DFT results

Formula & System & Functional & Remark & κL at 200 K [W/(m·K)] & κL at 400 K [W/(m·K)] & κL at 600 K [W/(m·K)] \\
\hline
diamond (C) & point defect B_{i}, -1 charge state, 1 × 10²⁰ defects per cm³, excluding phonon scattering by free carriers & r2SCAN + T-matrix and Boltzmann transport & this method missed its lab check on dopants that give free carriers & 1730 & 601 & 467 \\